Formula	Symmetry	Case	lab value	Theory	Remark	Result
FeB-type TiSi(001)	-	d_slab = 4.9 Å	-	SevenNet-0 (machine-learned potential)	-	surface energy 1.9 J/m2
AgCu2Sn(010)	P2_1/m	d_slab = 4.3 Å	-	LDA	-	mean distance to the nearest neighbour 2.580 Å; distance between the film's outermost nuclei 2.509 Å; shortest distance between two atoms 2.450 Å
AuInSn(110)	C2/m	d_slab = 10.7 Å	-	PBE	-	surface energy 0.5 J/m2
BiSbSe3	R3m	two-dimensional structure, 3L	-	PBE+D3(BJ)	-	cleavage energy 0.4 J/m2
Au3AlGa2Te6	Cm	-	-	PBEsol	-	density 6.983 g/cm³; mean distance to the nearest neighbour 2.640 Å; lattice constant a 7.705 Å; lattice constant b 13.38 Å; lattice constant c 7.481 Å; β of the conventional cell 110.1 °
BNbO4	I41/amd	neutral O vacancy, 36-atom cell	-	PBE	-	mean outward shift of the defect site's first shell of neighbours 0.239 Å; largest shift of a host atom 0.242 Å
NaNO2(110)	Imm2	d_slab = 15.2 Å	-	PBEsol	doubtful: it includes the strain energy of another functional's geometry	surface energy 0.1 J/m2
Rb2K3Ba3	Pmma	neutral Rb vacancy (14-fold site), 32-atom cell, from the pure elements	-	PBEsol	-	formation energy 0.4 eV
Cu3Zn	P-6m2	neutral Zn vacancy, 36-atom cell, Zn-rich	-	optB88-vdW	doubtful: it includes the strain energy of another functional's geometry	formation energy 0.9 eV
RuIr(110)	P4/mmm	d_slab = 9.6 Å	-	PBE	-	work function 5.2 eV
Al4As2SbP	R3m	neutral As vacancy (V_As) (site 1 of 2), 32-atom supercell, referenced to the pure elements	-	MACE-MPA-0 (machine-learned potential)	-	formation energy 3.3 eV
alpha-ZrSi	-	neutral native Si interstitial (Si_i), cell size N_atoms = 32	-	r2SCAN	-	density of states within about 0.4 eV of the Fermi level 0.331 states/eV per atom
Zn2Cd2TeSe2S	P2	-	-	PBE+D3	-	calculated band gap 0.6 eV
MoSSe	P3m1	sheet, 1 layer	-	r2SCAN+rVV10	doubtful	ionization potential 5.5 eV
B1 KCl(110)	-	d_slab = 11.0 Å	KCl (Fm-3m): surface energy = 0.11 J/m² (298 K)	PBEsol	-	surface energy 0.3 J/m2
PdNi(10-10)	R-3m	d_slab = 6.1 Å	-	LDA	-	work function 5.1 eV